Simulation summary

Formula  Symmetry  Case  lab value  Theory  Remark  Electron affinity [eV]
In2Sb4Te9  Cm  nanosheet, 1 layer  -  HLE17  doubtful  5.6
AgZn2GaS4  -  (100) film, about 11 Å thick ({110} on the underlying tetragonal axes)  -  r²SCAN  -  4.6
AuCsTe  Pmma  (001) surface, 21.8 Å film  -  PBEsol+D3(BJ)  -  1.8
Al2GeO5  Cmcm  (001) surface, 14.2 Å film  -  r²SCAN  -  4.4
SnPtSc2  P2_1/m  (010) surface, 4.4 Å film  -  MGGAC  -  3.9
Hg2Cd2MgTe5  R3m  (11-20) surface, 9.2 Å film  -  PBEsol  -  4.0
TiRb2F5  Immm  (010) surface, 6.3 Å film  -  r²SCAN  -  1.8
Al5As3Sb2  Cm  (010) surface, 6.2 Å film  -  PBEsol  -  5.1
Pb2MgSSe2  P3m1  (11-20) surface, 10.2 Å film  -  sX-LDA  -  3.6
LiCsSeO4  F-43m  (110) surface, 8.6 Å film  -  PBEsol  -  3.1
HgLi2SiSe4  I-42m  (100) surface, 11.4 Å film  -  HSE12  -  3.4
tin monosulfide (SnS)  P4/nmm  (001) surface, 11.8 Å film  SnS (Pnma): electron affinity 3.65 eV (single crystal, 300 K, XPS and IPES)  r²SCAN  -  3.4
rubidium hexaiodopalladate (Rb2PdI6)  Fm-3m  (111) surface, 19.1 Å film  -  SCAN+rVV10  -  5.5
Al2In3Sb5  Imm2  (100) surface, 4.5 Å film  -  r²SCAN  -  3.6
lanthanum titanium trioxide (LaTiO3)  C2/m  (001) surface, 5.8 Å film  -  HSE06  -  2.4
TiHf3S4Se4  -  nanosheet  -  HSE06  -  5.2